crystal, symmetry, method, result
C4H6O6 (tartaric acid), P21, r²SCAN + spin-orbit coupling, valence-band spin splitting Δ_v 1 meV; magnitude of the conduction-band spin splitting 0.00 meV
Pb3WO6, P21/c, r²SCAN + spin-orbit coupling, valence-band spin splitting Δ_v 0.00 meV; spin-splitting parameter α of the valence band 0.00 eV Å; magnitude of the conduction-band spin splitting 0.00 meV; k-linear conduction-band spin-splitting coefficient 0.00 eV Å
PtRb2SeS, Imm2, r²SCAN + spin-orbit coupling, valence-band spin splitting Δ_v 5 meV; magnitude of the conduction-band spin splitting 90 meV
CdBi4S7, Cm, r²SCAN + spin-orbit coupling, valence-band spin splitting Δ_v 14 meV; magnitude of the conduction-band spin splitting 71 meV; k-linear conduction-band spin-splitting coefficient 0.77 eV Å